First-principles data

With PBEsol, we obtain for W2Ta3 (Fmmm) a calculated band gap of 0.00 eV.
With mBJ, we obtain for Ti2ZrSnO8 (I-4) (+2.4% uniaxial strain along [001]) a calculated band gap of 3.64 eV.